| formula | symmetry | system | measured | functional | remark | result |
|---|---|---|---|---|---|---|
| zinc indium sulfide ZnIn2S4 | No. 11 | - | ZnIn2S4 ((III)a layered polytype, R3m): density = 4.38 g/cm³ | r2SCAN+rVV10 | - | ρ 4.39 g cm⁻³; cohesion energy 3.58 eV/atom |
| cesium barium calcium antimonide Cs2BaCaSb2 | No. 129 | - | - | r2SCAN+rVV10 | - | ΔEf -0.99 eV/atom |
| strontium nickel fluoride SrNiF5 | No. 12 | - | - | r2SCAN+U | - | ρ 4.63 g cm⁻³; energy relative to the most stable decomposition products 6 meV atom⁻¹ |
| barium samarium palladium oxide BaSm2PdO5 | No. 127 | - | - | PBE | 4f moments left out | magnetic moment 0.00 μB/atom |
| beryllium gallium oxide BeGa2O4 | No. 227 | - | - | PBE | - | volume per atom 9.3 Å³/atom |
| MgNbN2Cl | No. 164 | - | - | a learned potential, which relaxed it where DFT didn't | - | MLIP-optimized volume 15.33 Å³/atom; formation energy (MLIP relaxation, no DFT) -1.194 eV/atom; ML-predicted energy above hull at the ML-relaxed geometry 204 meV atom⁻¹ |
| Sr6N3ICl2 | No. 164 | - | - | r2SCAN | - | volume per atom 24.4 Å³/atom |
| lead nickel fluoride Pb2NiF6 | No. 139 | - | - | r2SCAN | - | volume per atom 13.5 Å³/atom |
| Eu2BrClF2 | P4/nmm | - | - | r2SCAN | - | calculated band gap Eg 1.30 eV |
| PdSeO3 | No. 11 | - | - | DD-r2SCANH with spin-orbit coupling | - | DD-r²SCANH direct–fundamental gap difference Eg,dir − Eg 0.36 eV |
| Li7Sc2U2N8 | I4/mmm | - | - | r2SCAN | - | ΔEf -1.14 eV/atom |
| lithium silver selenide Li7Ag5Se6 | No. 115 | - | - | HSE06 | - | calculated min. direct gap 1.83 eV |
| copper platinum oxide CuPtO2 | No. 53 | - | - | r2SCAN | - | ρ 10.24 g cm⁻³; energy relative to the most stable decomposition products -36 meV atom⁻¹; cohesion energy 4.49 eV/atom |
| GdRhSb | Pnma | - | - | r2SCAN | - | ρ 9.79 g cm⁻³; energy relative to the most stable decomposition products -109 meV atom⁻¹; cohesion energy 5.07 eV/atom; DOS at EF 0.53 per eV per atom |
| thallium mercury titanium selenide Tl2HgTiSe4 | No. 121 | - | - | evGW0 from PBE | - | minimum direct band gap (evGW0) 1.88 eV |
| sodium thallium silver sulfide Na2TlAg3S3 | No. 11 | - | - | r2SCAN+rVV10 | - | ρ 5.69 g cm⁻³; energy relative to the most stable decomposition products 46 meV atom⁻¹; cohesion energy 3.13 eV/atom |
| sodium nickel gallium fluoride NaNiGaF6 | No. 163 | - | - | r2SCAN+U | - | calculated min. direct gap 5.52 eV |
| NiInF3 | Pm-3m | - | - | r2SCAN+U | - | calculated band gap Eg 2.28 eV |
| silver bromide AgBr | No. 164 | - | AgBr (Fm-3m): electronic permittivity = 4.62 (298 K) | r2SCAN | - | ε_elec from r2SCAN 4.96 |
| NaMoSi2O6 | No. 2 | - | - | HSE06 | - | site magnetic moment (max.) 1.57 μ_B; magnetic polarization J 0.00 T |
| LiVSi2O6 | No. 14 | - | - | r2SCAN+U | - | ΔEf -2.90 eV/atom |
| thulium copper tungsten oxide TmCuW2O8 | No. 2 | temperature: 1200 | - | PET-OMat corrected by r2SCAN, by classical dynamics | - | mean linear thermal expansion coefficient from 300 to 1200 K by molecular dynamics with a DFT-corrected potential 7.0 ppm/K |
| LaAcNiO4 | Cmc21 | - | - | r2SCAN | - | calculated min. direct gap 2.00 eV |
| lithium calcium zirconium nitride Li5Ca2Zr3N7 | No. 160 | - | - | PBEsol | - | volume per atom 10.9 Å³/atom |
| lithium dysprosium telluride LiDyTe2 | No. 10 | - | - | r2SCAN+rVV10 | 4f moments left out | magnetic moment 0.00 μB/atom |
| lithium copper scandium selenide LiCuSc2Se4 | No. 166 | - | - | r2SCAN+rVV10 | - | ρ 5.04 g cm⁻³; energy relative to the most stable decomposition products 30 meV atom⁻¹; cohesion energy 4.66 eV/atom |
| LuSbO4 | No. 65 | - | - | PBE | - | ρ 7.52 g cm⁻³; energy relative to the most stable decomposition products 45 meV atom⁻¹; cohesion energy 5.49 eV/atom |
| silver rhenium bromide Ag2ReBr6 | No. 148 | - | - | r2SCAN+rVV10 | - | calculated band gap Eg 1.29 eV |
| lithium copper arsenide Li2CuAs | No. 194 | - | - | PBE | - | volume per atom 15.1 Å³/atom |
| sodium iron oxide NaFeO2 | No. 198 | - | NaFeO2 (phase not stated): density = 4.05 g/cm³ | r2SCAN+U | - | ρ 3.17 g cm⁻³; energy relative to the most stable decomposition products 115 meV atom⁻¹ |
| actinium cobalt rhenium oxide Ac2CoReO6 | No. 14 | - | - | r2SCAN | - | site magnetic moment (max.) 2.51 μ_B; magnetic polarization J 0.00 T; min(E_non-FM) − EFM -52 meV per magnetic atom |
| intermetallic Rh2FeGa | No. 225 | - | - | r2SCAN | - | volume per atom 13.4 Å³/atom |